Na4PbF6 [Cmcm] was studied in r2SCAN shifted to the HSE06 gap, where its onset of direct absorption at 1 per μm equals 6.43 eV, its computed onset above band gap equals 0.29 eV, its onset of direct absorption at 10 per μm equals 6.49 eV, its direct absorption at 589 nm equals 0.00 per μm and its efficiency of an ideal solar cell 0.5 μm thick by direct absorption equals 0.0 %.
Rb4La3BiS8 [R-3m] was studied in r2SCAN+rVV10 shifted to the HSE06 gap, where its onset of direct absorption at 1 per μm equals 3.72 eV, its computed onset above band gap equals 0.40 eV, its onset of direct absorption at 10 per μm equals 3.87 eV, its direct absorption at 589 nm equals 0.00 per μm and its efficiency of an ideal solar cell 0.5 μm thick by direct absorption equals 0.5 %.